Calculated properties

formula  method  formation energy [eV/atom]
kappa-phase Hf9W4B  DFT-r2SCAN  -0.2